In4Ag (C2/m, No. 12) by GGA-PBEsol -> average DOS within approximately ±0.2 eV of the Fermi level 0.395 states/eV per atom